We ran one-shot HSE06 on r2SCAN+rVV10 orbitals and geometries on an antipolar o-Hf0.5Zr0.5O2 (011) film (Pbca, freestanding, 8 cation layers thick) (indices based on a 10.0 × 5.2 × 5.1 Å unit cell, layered Hf/Zr ordering, 6 adsorbed H2O per face, 73 Å² surface cell) (remark: the same calculation in r2SCAN+rVV10 missed its lab check) and found that its surface energy (mean of both faces, relative to the crystal and free H2O at 0 K) is -0.07 J/m2 and its energy change from the bare film (per H2O taken up, negative if favorable) is -1.339 eV. When a free-standing (112) film of 8 cation layers cut from tetragonal (P42/nmc) HfO2 (indexed on a 3.6 × 3.6 × 5.2 Å cell, with 4 H2O taken up on each face per 36 Å² cell) is calculated with r2SCAN+rVV10 (remark: this method missed its lab check; it may have no barrier to the lower form; only metastable), the surface energy (mean of both faces, relative to the crystal and free H2O at 0 K) is -0.63 J/m2. When titanium nitride (153) (space group Fm-3m) (unreconstructed, vicinal to Ti-terminated (111), lowest-energy step-edge termination (PBEsol, midway chemical potentials), least-coordinated atom Ti with 3 neighbours, 1 excess N atom per period relative to bulk and terraces) is calculated with PBEsol (remark: not checked against measurements), the surface energy (chemical potentials midway between the pure elements' limits) is 2.91 J/m2.